Calculated properties

formula & space group & functional & calculated VBM–CBM gap [eV] \\
\hline
VTiSi2C4 & P3m1 & r2SCAN meta-GGA & 0.00 \\
ZnScGaSe3Te & P1 & r2SCAN meta-GGA & 1.91 \\